- BiSe4S in P2/m, #10: rev-vdW-DF2 cell volume per atom 24.6 Å^3/atom
- Ga2TeSe2 in I41md, #109: at 0 K, r2SCAN largest component of the clamped Pockels tensor 1.79 pm/V, highest ratio of constant-strain n³r to relative permittivity along the field 3.40 pm/V, clamped n³r along the optimal direction 26.1 pm/V